AlYO3 [No. 146], neutral Li at an interstitial site, 40-atom cell, chemical potentials of the pure elements
functional: PET-OMat-S (machine-learned potential)
defect formation energy: -0.80 eV

ordered ZrSnS3.5Se0.5 [No. 8], neutral Zr vacancy (next to 5 S and 1 Se), 24-atom cell, chemical potentials of the pure elements
functional: SevenNet-l3i5 (machine-learned potential)
defect formation energy: 5.88 eV

rocksalt CaTe [No. 225], neutral Ca vacancy, 32-site supercell, μ_Te at the Te-rich limit
functional: WC
remark: doubtful: it includes the strain energy of another functional's geometry
defect formation energy: 2.19 eV

ordered Sc0.5In0.5N [No. 164], neutral Sc vacancy (site 1 of 2), 36-atom cell, chemical potentials of the pure elements
functional: MACE-MPA-0 (machine-learned potential)
defect formation energy: 6.24 eV

C16 NiZr2 [No. 140], neutral Ni vacancy, 24-site supercell, μ_Ni at the Ni-rich limit
functional: DFT-PBE
defect formation energy: 1.93 eV

TiS [P-6m2], neutral S vacancy, 36-atom cell, Ti-rich
functional: PET-OMat-S (machine-learned potential)
defect formation energy: 1.03 eV

Pt [No. 225], neutral H at an interstitial site, 27-atom cell, chemical potentials of the pure elements
functional: DFT-PBEsol
defect formation energy: 0.48 eV

MoW2Si6 [No. 21], neutral Si vacancy (next to 3 Mo, 5 Si and 2 W), 36-atom cell, chemical potentials of the pure elements
functional: DFT-PBE
remark: doubtful: it includes the strain energy of another functional's geometry
defect formation energy: 0.96 eV

In2Ga2AlP5 [Cm], neutral In-on-Ga antisite (site 1 of 2), 30-atom cell, from the pure elements
functional: DFT-PBE
remark: doubtful: it includes the strain energy of another functional's geometry
defect formation energy: 0.52 eV

TiYGe [No. 129], neutral Y vacancy, 24-atom cell, chemical potentials of the pure elements
functional: rev-vdW-DF2
remark: doubtful: it includes the strain energy of another functional's geometry
defect formation energy: 3.54 eV

SnGe3 [P63mc], neutral Ge vacancy (next to 3 Ge and 1 Sn), 32-atom cell, Ge-rich
functional: PET-OMAD-S (machine-learned potential)
defect formation energy: 1.69 eV

WPt2 [Immm], neutral Pt vacancy, 27-atom cell, Pt-rich
functional: PET-OMat-S (machine-learned potential)
defect formation energy: 2.48 eV

ordered In0.75Ga0.25Se0.5S0.5 [No. 156], neutral S vacancy (site 1 of 2), 32-atom cell, chemical potentials of the pure elements
functional: SevenNet-0+D3(BJ) (machine-learned potential)
defect formation energy: 2.12 eV

ordered AlTe0.25Se0.25S0.5 [No. 156], neutral Al vacancy (site 4 of 4), 32-atom cell, chemical potentials of the pure elements
functional: PBE+D3(BJ)
defect formation energy: 0.64 eV

Li6SbAsO8 [No. 3], neutral O vacancy (next to 1 As), 32-atom cell, chemical potentials of the pure elements
functional: PBEsol+D3(BJ)
remark: doubtful: it includes the strain energy of another functional's geometry
defect formation energy: 3.53 eV

TiO2 [P3121], neutral Ti vacancy, 27-atom cell, O-rich
functional: MACE-MPA-0 (machine-learned potential)
defect formation energy: 4.06 eV

GaAlP2 [Pm], neutral Al-on-P antisite (site 4 of 6), 24-atom cell, from the pure elements
functional: SevenNet-0+D3(BJ) (machine-learned potential)
defect formation energy: 2.72 eV

HfTa2C3 [P-3m1], neutral Ta vacancy, 24-atom cell, from the pure elements
functional: MACE-MPA-0 (machine-learned potential)
defect formation energy: 5.27 eV

SnZnCu2S4 [No. 121], neutral Zn-on-Sn antisite, 32-atom cell, chemical potentials of the pure elements
functional: DFT-PBE
defect formation energy: -0.06 eV

TiWTa4Al18 [Cmmm], neutral Al vacancy (next to 8 Al and 4 Ta), 48-atom cell, from the pure elements
functional: DFT-PBEsol
defect formation energy: 2.44 eV

Ge3Si3N8 [Pm], neutral Ge vacancy (site 2 of 3), 28-atom cell, from the pure elements
functional: DFT (LDA)
remark: doubtful: it includes the strain energy of another functional's geometry
defect formation energy: 9.78 eV

SiO2 [Fddd], neutral Si vacancy, 36-atom cell, Si-rich
functional: PET-OMat-S+D3(BJ) (machine-learned potential)
defect formation energy: 15.95 eV

ordered In0.5Ga0.5AlO3 [No. 146], neutral Al-on-In antisite, 40-atom cell, chemical potentials of the pure elements
functional: MACE-MPA-0 (machine-learned potential)
defect formation energy: -3.36 eV

Sn3Pb5Se8 [No. 10], neutral Se-on-Pb antisite (site 3 of 3), 32-atom cell, chemical potentials of the pure elements
functional: DFT-PBE
remark: doubtful: it includes the strain energy of another functional's geometry
defect formation energy: 2.12 eV

ordered Sn0.75Ge0.25O2 [No. 47], neutral O vacancy (site 1 of 4), 24-atom cell, chemical potentials of the pure elements
functional: SevenNet-0+D3(BJ) (machine-learned potential)
defect formation energy: 3.94 eV

TiNbC [P3m1], neutral C vacancy, 27-atom cell, from the pure elements
functional: DFT-r2SCAN
defect formation energy: 2.50 eV

Ga6InAs2Sb5 [No. 160], neutral As-on-Sb antisite (site 2 of 5), 42-atom cell, chemical potentials of the pure elements
functional: PET-MAD-S 1.6 (machine-learned potential)
defect formation energy: -0.31 eV

AuCoZr4 [No. 97], neutral Zr-on-Co antisite, 24-atom cell, chemical potentials of the pure elements
functional: optB88-vdW
remark: doubtful: it includes the strain energy of another functional's geometry
defect formation energy: 1.33 eV

fcc Cu, neutral H at an interstitial site, 27-atom cell, chemical potentials of the pure elements
functional: SevenNet-0 (machine-learned potential)
defect formation energy: 0.42 eV

ordered Sn0.25Ge0.25Si0.5O2 [No. 12], neutral Si vacancy, 36-atom cell, chemical potentials of the pure elements
functional: WC
remark: doubtful: it includes the strain energy of another functional's geometry
defect formation energy: 13.35 eV

ordered In0.5GaAl0.5O3 [No. 146], neutral In vacancy, 40-atom cell, chemical potentials of the pure elements
functional: DFT-PBEsol
remark: doubtful
defect formation energy: 8.02 eV

Pd5Sr [No. 191], neutral Pd vacancy (6-fold site), 36-site supercell, μ_Pd at the Pd-rich limit
functional: MACE-MPA-0 (machine-learned potential)
defect formation energy: 0.75 eV